Simulation summary

At the DFT-PBEsol level, ScInTeSe in Pc (2 + 2 superlattice) shows an average distance d_avg from Te to the 3 nearest atoms of 2.939 Å and an average distance d_avg from Se to the 3 nearest atoms of 2.671 Å.